{"formula": "In1 S3 Si1", "sg": "#162", "xc": "AFQMC on cohesion (with the RPA's size correction)", "cohesive energy by AFQMC [eV per atom]": 4.02, "share of the cohesive energy that comes from correlation [%]": 42.3}
{"formula": "Ba3 Cl8 Pb1", "sg": "#139", "xc": "DFT (r2SCAN)", "formation energy [eV/atom]": -2.55}
{"formula": "hollandite-type manganese dioxide (110)", "xc": "r2SCAN+U", "ionization potential [eV]": 7.64}
{"formula": "Si4 Ti5", "sg": "#92", "xc": "DFT (r2SCAN)", "volume [Å³/atom]": 15.1}
{"formula": "Ag2 Hg1 S3 Se1 Si1", "sg": "#8", "xc": "DFT (r2SCAN)", "shear modulus [GPa]": 16, "Young's modulus [GPa]": 43}
{"formula": "beta-tellurium monoiodide", "xc": "rev-vdW-DF2", "formation energy [eV/atom]": -0.07, "expt.": "TeI (α, P-1): formation enthalpy -7.95 kJ/mol, or -0.0412 eV/atom (298.15 K, vapour pressure)"}
{"formula": "ordered AlAs0.875P0.125", "sg": "#216", "xc": "GW (G0W0 from r2SCAN)", "computed band gap [eV]": 2.40}
{"formula": "VGe2", "sg": "P6222", "case": "(0001) surface", "xc": "DFT (r2SCAN)", "work function [eV]": 4.31}
{"formula": "Mn1 Ti1", "sg": "#221", "case": "spin-unpolarized", "xc": "DFT (r2SCAN)", "density [g/cm³]": 6.58, "cohesive energy [eV/atom]": 3.99, "states at Fermi level [per eV per atom]": 0.957}
{"formula": "benitoite-type KCaP3O9", "xc": "DFT (r2SCAN)", "density [g/cm³]": 2.50, "energy above competing phases [meV/atom]": 1, "cohesive energy [eV/atom]": 5.39}
{"formula": "MnRu3Si8", "sg": "P4/mmm", "xc": "DFT (r2SCAN)", "shear modulus [GPa]": 121, "Young's modulus [GPa]": 300}
{"formula": "Cl1 Na3 O1 (100)", "sg": "#221", "xc": "DFT (r2SCAN)", "surface energy [J/m2]": 0.42}